First-principles data

According to PBE, WVS4 in P-6m2 has a density of states within about 0.2 eV of the Fermi level of 0.278 states/eV per atom, a spin polarisation near the Fermi level of -41.24 % and a largest spin moment on one atom of 0.804 μB.
At the r²SCAN level, orthorhombic Cu2GeSe3 (-1.5% biaxial strain in the (001) plane) shows a density of states within about 0.2 eV of the Fermi level of 0.115 states/eV per atom, an energy relative to the unstrained cell of 2.564 meV/atom and a mean in-plane stress, positive in tension of -1.217 GPa.
At the PBEsol level, NbTiO4 in P4/mmm shows a density of states within about 0.2 eV of the Fermi level of 0.617 states/eV per atom, a spin polarisation near the Fermi level of 91.58 % and a largest spin moment on one atom of 0.376 μB.
At the LDA level, Ni2GeSi in P21/m (at 2.5 GPa) shows a density of states within about 0.2 eV of the Fermi level of 0.283 states/eV per atom.
At the PBE level, VCrCN in R3m (at 5 GPa) shows a density of states within about 0.2 eV of the Fermi level of 0.648 states/eV per atom, a mean Fermi velocity of 2.392 10⁵ m/s, a spin polarisation near the Fermi level of 37.27 % and a largest spin moment on one atom of 1.899 μB.
According to PBE, AuCuNiSn in Pmn21 (-0.5% uniaxial strain along [001]) has a density of states within about 0.2 eV of the Fermi level of 0.457 states/eV per atom, an energy relative to the unstrained cell of 0.091 meV/atom and a uniaxial stress, positive in tension of -0.369 GPa.
According to PBEsol, L12 TiPt3 in Pm-3m (remark: doubtful: the average over energy may be far from the value at the Fermi level itself, and can even change the other way) has a density of states within about 0.2 eV of the Fermi level of 0.424 states/eV per atom.
According to rev-vdW-DF2, Cr2SbBr2I in Pmm2 has a density of states within about 0.2 eV of the Fermi level of 0.493 states/eV per atom, a spin polarisation near the Fermi level of 82.23 % and a largest spin moment on one atom of 3.369 μB.
According to r²SCAN+D3(BJ), SrHg in Pm-3m has a density of states within about 0.2 eV of the Fermi level of 0.611 states/eV per atom and a mean Fermi velocity of 6.864 10⁵ m/s.
At the AM05 level, Cu in I4/mmm shows a density of states within about 0.2 eV of the Fermi level of 0.310 states/eV per atom.
At the r²SCAN level, SnZnO2 in P-6m2 shows a density of states within about 0.2 eV of the Fermi level of 0.176 states/eV per atom and a mean Fermi velocity of 5.360 10⁵ m/s.
At the MS2 level, Pd3Zn in R-3m shows a density of states within about 0.2 eV of the Fermi level of 0.782 states/eV per atom and a mean Fermi velocity of 4.056 10⁵ m/s.
At the PBE level, VN in P63/mmc (+0.5% biaxial strain in the (0001) plane) shows a density of states within about 0.2 eV of the Fermi level of 0.403 states/eV per atom, a mean Fermi velocity of 2.746 10⁵ m/s, an energy relative to the unstrained cell of 1.144 meV/atom and a mean in-plane stress, positive in tension of 3.472 GPa.
At the PBEsol level, SrBaRu2O6 in Fm-3m (at 8 GPa) (remark: doubtful) shows a density of states within about 0.2 eV of the Fermi level of 0.616 states/eV per atom.
According to PBEsol, Cd2ZrHfO6 in P4/mmm (remark: doubtful) has a density of states within about 0.2 eV of the Fermi level of 0.075 states/eV per atom.
At the LDA level, Ga3Pb2S2 in R-3m shows a density of states within about 0.2 eV of the Fermi level of 0.530 states/eV per atom, an elastic constant C11 of 55.73 GPa, an elastic constant C12 of 77.05 GPa, an elastic constant C13 of 44.45 GPa, an elastic constant C33 of 104.7 GPa and an elastic constant C44 of 11.09 GPa.
At the PBEsol level, Nb6BiSb in Pm-3 (remark: doubtful) shows a density of states within about 0.2 eV of the Fermi level of 0.446 states/eV per atom.
According to PBE+rVV10L, Pb2TiTaO6 in P4/mmm has a density of states within about 0.2 eV of the Fermi level of 0.283 states/eV per atom.
According to PBE, a sheet of Ta3VSe8 has a density of states within about 0.2 eV of the Fermi level of 0.390 states/eV per atom and a spin polarisation near the Fermi level of -14.66 %.
At the r²SCAN+rVV10 level, WMoSe6 in Amm2 shows a density of states within about 0.2 eV of the Fermi level of 0.417 states/eV per atom.
According to vdW-DF-cx, CoPt3GeSi3 in Pm (-2% biaxial strain in the (010) plane) has a density of states within about 0.2 eV of the Fermi level of 0.272 states/eV per atom, an energy relative to the unstrained cell of 8.171 meV/atom and a mean in-plane stress, positive in tension of -4.413 GPa.
At the LDA level, a sheet of NbZrSnSe6 shows a density of states within about 0.2 eV of the Fermi level of 0.284 states/eV per atom.
At the r²SCAN level, Mn2NH in R-3m shows a density of states within about 0.2 eV of the Fermi level of 0.444 states/eV per atom, a mean Fermi velocity of 3.364 10⁵ m/s, a spin polarisation near the Fermi level of 3.22 % and a largest spin moment on one atom of 2.676 μB.
At the PBE level, Co2NiSi6 in P-3m1 (+1.2% uniaxial strain along [0001]) shows a density of states within about 0.2 eV of the Fermi level of 0.235 states/eV per atom, an energy relative to the unstrained cell of 1.460 meV/atom and a uniaxial stress, positive in tension of 3.354 GPa.
At the SCAN level, TaN in P63mc shows a density of states within about 0.2 eV of the Fermi level of 0.190 states/eV per atom.
According to PBE, Ge5Si2C in P3m1 (-1.5% uniaxial strain along [11-20]) (remark: doubtful) has a density of states within about 0.2 eV of the Fermi level of 0.066 states/eV per atom.
According to LDA, TiVO4 in Cmmm has a density of states within about 0.2 eV of the Fermi level of 0.497 states/eV per atom, a spin polarisation near the Fermi level of 82.82 % and a largest spin moment on one atom of 0.860 μB.
According to r²SCAN+SOC, Au3Cu3Sn2 in P-6m2 (+2% biaxial strain in the (0001) plane) has a density of states within about 0.2 eV of the Fermi level of 0.270 states/eV per atom.
According to GFN1-xTB (tight binding), CuCl2 in P4/mmm has a density of states within about 0.2 eV of the Fermi level of 0.483 states/eV per atom, a mean Fermi velocity of 3.661 10⁵ m/s, an elastic constant C11 of 158.6 GPa, an elastic constant C12 of 54.97 GPa, an elastic constant C13 of 2.94 GPa and an elastic constant C33 of 22.78 GPa.
As measured, Mo (Im-3m) has a shear modulus of 125.6 GPa (bcc, polycrystal, 293 K), a Young's modulus of 331 GPa (298 K), a C11 of 460 GPa (bcc) and a C12 of 179 GPa (single crystal). According to LDA, Mo in Im-3m has a density of states within about 0.2 eV of the Fermi level of 0.591 states/eV per atom, a mean Fermi velocity of 8.263 10⁵ m/s, a shear modulus (Hill average) of 131.7 GPa, a Young's modulus (Hill average) of 345.0 GPa, an elastic constant C11 of 530.9 GPa and an elastic constant C12 of 187.4 GPa.
At the PBE level, IrPtSi2 in P21/m (+1.5% biaxial strain in the (001) plane, other dimensions held) shows a density of states within about 0.2 eV of the Fermi level of 0.146 states/eV per atom, an energy relative to the unstrained cell of 9.280 meV/atom and a mean in-plane stress, positive in tension of 6.427 GPa.
According to WC, Pd2SeTe in P-6m2 (+2% biaxial strain in the (11-20) plane) has a density of states within about 0.2 eV of the Fermi level of 0.530 states/eV per atom.